Simulation summary

r2SCAN meta-GGA predicts that α-cristobalite GeO2 (P41212) (+2.4% biaxial strain in the (100) plane) has an electron band mass of 0.45 mₑ.
r2SCAN meta-GGA gives the calcium magnesium titanium nitride CaMg3Ti4N8 (P1, no. 1) an electron band mass of 1.03 mₑ.
HSE06 hybrid DFT predicts that KAlS2 (C2) has an electron band mass of 0.38 mₑ.
MGGAC predicts that ZnAg2C2O6 (P-3, no. 147) has an electron band mass of 0.60 mₑ.
DFT (PBEsol) predicts that In4Al3P4As3 (R3m, no. 160) (pressurized to 0.5 GPa) has an electron band mass of 0.08 mₑ.
PBEsol+D3(BJ) predicts that ZnAlInS2Te2 (C2, no. 5) has an electron band mass of 0.22 mₑ.
HSE06 hybrid DFT gives wurtzite MgTe (P63mc) (-1.5% uniaxial strain along [11-20]) an electron band mass of 0.18 mₑ.
r2SCAN+rVV10 gives the calcium scandium telluride CaSc2Te4 (I422, no. 97) an electron band mass of 1.04 mₑ.
DFT (PBEsol) predicts that BaMnAs2O8 (C2/m, no. 12) (remark: doubtful) has an electron band mass of 1.39 mₑ.
GLLB-SC gives SnZnSeTe (P63mc) (remark: doubtful) an electron band mass of 0.11 mₑ.
PBEsol+D3 gives Li2BeSiTe4 (P1, no. 1) ((001)-plane biaxial strain: +4.5%, cell clamped out of plane) an electron band mass of 0.46 mₑ.
r2SCAN meta-GGA gives YLuTa2N4O2 (Fmm2) (on the lattice of LaLuTa2N4O2) an electron band mass of 0.50 mₑ.
WC predicts that BaLuTe2Br (P4/mmm, no. 123) has an electron band mass of 0.20 mₑ.
vdW-DF gives chlorine azide (Cmc21, no. 36) (pressurized to 1 GPa) an electron band mass of 1.64 mₑ.
LDA (VWN) gives LiNbPtZn (F-43m) an electron band mass of 0.20 mₑ.
DFT (PBEsol) gives ordered CuGa0.5Al0.5TeSe (C2, no. 5) an electron band mass of 0.07 mₑ.
r2SCAN+rVV10 predicts that C10H8BrN3O2 (P21/m) (remark: doubtful) has an electron band mass of 8.24 mₑ.
r2SCAN+D3(BJ) predicts that C4H12Cl2PtS2 (P21/c, no. 14) has an electron band mass of 1.30 mₑ.
DFT-LDA gives C6H16Al2Cl4N2 (P-1, no. 2) (pressurized to 1.5 GPa) an electron band mass of 0.88 mₑ.
DFT (PBEsol) predicts that the magnesium lanthanum zirconium oxide MgLa2ZrO6 (R-3, no. 148) (+1% (0001) biaxial strain) (remark: doubtful) has an electron band mass of 2.00 mₑ.
SOGGA11 gives ordered Hg0.75Mg0.25S (Amm2, no. 38) an electron band mass of 0.14 mₑ.
r2SCAN meta-GGA gives C8H7ClO2Ru (P-1) (+1% biaxial strain in the (001) plane) (remark: doubtful) an electron band mass of 3.27 mₑ.
r2SCAN meta-GGA predicts that ordered Cd0.75Mg0.125Zn0.125S0.75Se0.25 (Fmm2, no. 42) (+1.2% (010) biaxial strain) has an electron band mass of 0.16 mₑ.
rVV10 predicts that C8H12S4 (P-1) (at 1.5 GPa) (remark: doubtful) has an electron band mass of 1.93 mₑ.
TASK gives Hf4SnS9Se (P3m1) an electron band mass of 0.59 mₑ.
DFT (PBEsol) gives the nickel platinum fluoride NiPtF6 (P312, no. 149) an electron band mass of 1.26 mₑ.
DFT (PBEsol) predicts that K2MnF4 (Fmmm) has an electron band mass of 0.54 mₑ.
TASK predicts that ordered Hg0.25Zn0.75S0.75Te0.25 (P3m1, no. 156) has an electron band mass of 0.20 mₑ.
WC gives Ba3ZrTi2O9 (Cmmm) (at 6 GPa) an electron band mass of 0.56 mₑ.
DFT-LDA predicts that carbon disulfide (P42/mnm, no. 136) (pressurized to 0.5 GPa) has an electron band mass of 0.77 mₑ.
SCAN predicts that the francium potassium aluminum chloride Fr2KAlCl6 (Fm-3m, no. 225) has an electron band mass of 0.41 mₑ.
r2SCAN meta-GGA predicts that monoclinic lanthanum dititanate has an electron band mass of 1.55 mₑ.